DFT results

An unsupported 0.23-nm-thick nanosheet with (110) faces, made of tungsten silicide (space group I4/mmm, tetragonal) (1 ML, T = 300 K, I ∥ [1-1-1]) was studied in PBEsol on rescaled r2SCAN geometries (remark: not checked against measurements), where its G_ball/W equals 5.08 G₀/nm, its specific ballistic conductance Gb/A equals 1.73 ×10¹⁵ S/m², its bulk-normalized ballistic conductance per area equals 10.3, its CRTA conductivity divided by the bulk value at identical τ equals 12.6 and its G↑/(G↑ + G↓) in the ballistic limit (↑ = majority spin) equals 40 %. Within r2SCAN+rVV10, a freestanding ZrO2 membrane with (111) faces and 5 cation layers, derived from the polar oIII polymorph (Pca2_1) (unpassivated film, in-plane lattice biaxially strained by -1.5%, c is the polar axis) (remark: not checked against measurements) is found to have a mean cation–O bond length for 2-coordinate O on the positively polarized surface of 2.02 angstrom, an average net atomic charge (Bader) of oxygen with 2 cation neighbors at the polarization's positive face of -1.29 e, a mean cation–O bond length for 3-coordinate O on the positively polarized surface of 2.17 angstrom, an average net atomic charge (Bader) of oxygen with 3 cation neighbors at the polarization's positive face of -1.35 e, a mean cation–O bond length for 4-coordinate O on the positively polarized surface of 2.18 angstrom and an average net atomic charge (Bader) of oxygen with 4 cation neighbors at the polarization's positive face of -1.35 e. Within HSE06-D3(BJ)//r2SCAN+rVV10, the reaction O-H* + Ru(tmm)(CO)3 → O-Ru(CO)3(tmm·H)* (Ru(tmm)(CO)3 = tricarbonyl(trimethylenemethane)ruthenium) at a full inhibitor layer of (tert-butyl)(dimethylamino)dimethylsilane (bound by SiMe2(tBu)(NMe2) + H* → SiC6H15* + C2H7N; 2.1 per nm²) on amorphous SiO2 with 4.1 OH per 100 Å² of surface (1.45 nm² supercell) (remark: not checked against measurements; from a constrained structure, not a true saddle; one patch of a glass that a learned potential made; the slab has a lower form) is found to have a ΔETS (vs. separated reactants) of 1.26 eV, an ETS − EIS, with the adsorbed state as initial state (IS) of 1.95 eV and a transition-state energy difference between the inhibited and uninhibited surfaces (inhibited − uninhibited, each at its best site) of 1.14 eV. Within ωB97M-V//ωB97X-D3(BJ), the gas-phase dissociation ZnCl(NEt2)⁻ → Zn(NEt2)⁻ + Cl (remark: not checked against measurements) is found to have a 0 K dissociation energy of 3.76 eV. Within ωB97X-D3(BJ), the product complex of the gas-phase ligand exchange Ti(N(CH3)2)3Cp + AlH3 → TiH(N(CH3)2)2Cp + AlH2(N(CH3)2) (2S+1 = 1) is found to have a distance between the Al and N atoms that become bonded in the reaction of 1.92 angstrom and an Al-N MBO (bond formed on reaction) of 0.67. the 2×1 dimer-reconstructed (100) face of Si0.5Ge0.5, with one Cl bonded to each dimer atom, once it has adsorbed 0.8 × 10¹⁴ O cm⁻² (1.23 nm² surface cell) was studied in HSE06//r2SCAN+rVV10 (remark: a rebuilt layer, which a real surface needn't reach; one random arrangement of the alloy; r2SCAN+rVV10 missed its lab check on level shifts), where its valence band edge of the top half of the slab, referenced to the vacuum level equals -6.63 eV and its CBM of the slab's upper half vs. vacuum equals -4.77 eV. Within HSE06 ΔSCF on r2SCAN geometries, an In atom (with a share of the trapped electrons; neighbours O at 2.10, 2.16, 2.27 and 2.47 Å; nearest metal Zn at 2.61 Å; 3.24 Å from the defect) at interstitial H (charge -1; as a hydroxyl; nearest metals In at 2.7 Å, In at 2.8 Å, In at 2.9 Å, In at 3.0 Å and Zn at 3.1 Å) in amorphous In-Ga-Zn oxide (In:Ga:Zn = 3:1:1) (remark: not checked against measurements; a learned potential made the glass; metals trap two of the electrons, and in HSE06 such forms are almost never as stable as charge +1; includes a lasting rearrangement of the glass; without the cell's charged background, about 0.2 eV higher per unit of positive charge) is found to have an In 3d core-level shift (CLS) from the mean In binding energy in the pristine film of -0.50 eV. Within HSE06, interstitial H in a non-crystalline In-Ga-Zn mixed oxide (In:Ga:Zn = 2:1:2 by moles of metal) (model 4 (161 atoms/cell)) (remark: a learned potential made the glass; the activation energy is too high, to judge by measurements; corrected for the glass's own relaxation) is found to have a minimax barrier for long-range diffusion starting at the lowest-energy site, charge state +1 of 1.31 eV.